Computed values

Formula, Case, Method, Remark, Result
fluorine-functionalized amorphous HfO2 at a coverage of 6.7 F/nm², "reaction Hf(NMe2)4 → Hf(NMe2)3* + NMe2* (Hf(NMe2)4 = tetrakis(dimethylamido)hafnium), 1.19 nm² cell", HSE06-D3(BJ)//r2SCAN+rVV10, not checked against measurements; one patch of a glass that a learned potential made; the slab has a lower form, ΔE_r for forming the adsorbed products from the non-interacting reactants -3.12 eV
bare Cu(111), "reaction [C4H9S]* + Ru(EtCp)(NC4H4) → EtCp* + [C4H9S]Ru(NC4H4) (Ru(EtCp)(NC4H4) = (ethylcyclopentadienyl)(pyrrolyl)ruthenium) at a full inhibitor layer of butanethiol (bound by BuSH → C4H9S* + ½ H2; 6.1 per nm²), 1.48 nm² cell, gas at 10 Pa", transition-state theory on r2SCAN+rVV10, "not checked against measurements; a structure isn't fully relaxed; a surface atom is drawn up, over an unknown barrier; an inhibitor lifts off the surface, over an unknown barrier; from a constrained structure, not a true saddle; with estimated vibrations", "log10 of the pre-exponential factor for the reaction from the adsorbed state in s⁻¹ at 250 °C 13.6; log k (base 10, k in s⁻¹) for the surface reaction from the adsorbed state at 250 °C -35.2"
TiN(111) with F adsorbed at full coverage in the would-be N positions of the next layer, "MoO2Cl2 adsorbed, 0.93 nm² cell", rev-vdW-DF2//r2SCAN+rVV10, not checked against measurements; includes a rearrangement of the surface, molecular ΔE_ads (negative for binding) -0.08 eV
clean W(110), "reaction [C4H10O3Si]H* + HfCp(NMe2)3 → [C4H10O3Si]Hf(C5H5)(NMe2)2* + HNMe2 (HfCp(NMe2)3 = (cyclopentadienyl)tris(dimethylamido)hafnium) at a full inhibitor layer of butyltrihydroxysilane (bound by Si(nBu)(OH)3 → SiC4H11O3* + ½ H2; 5.4 per nm²), less one molecule per cell,, 1.48 nm² cell", optB88-vdW//r2SCAN+rVV10, "not checked against measurements; a product has no bond to the surface, and might desorb; the reference layer relaxed to a lower form", ΔE_r for forming the adsorbed products from the non-interacting reactants -0.07 eV
"methyl-terminated amorphous SiO2 with residual OH (2.8 Si-CH3 and 1.4 OH per nm²), a model of SiOCH", "dicarbonyl(cyclopentadienyl)cobalt adsorbed on a full inhibitor layer of acetic acid (bound by AcOH + OH* → C2H3O2* + H2O; 0.7 per nm²), 1.45 nm² cell", ωB97M-V//r2SCAN+rVV10, not checked against measurements; one patch of a glass that a learned potential made; the slab may have a lower form, molecular ΔE_ads (negative for binding) -0.82 eV
clean Ru(0001), "reaction MoO2(acac)2 → MoO(acac)2* + O* (MoO2(acac)2 = bis(acetylacetonato)dioxomolybdenum), 1.57 nm² cell", r2SCAN+rVV10, an unconfirmed saddle, transition-state Bader charge of the reacting Ru atom 0.18 e; transition-state Bader charge of the reacting Mo atom 1.93 e; transition-state Bader charge of the reacting O atom -0.95 e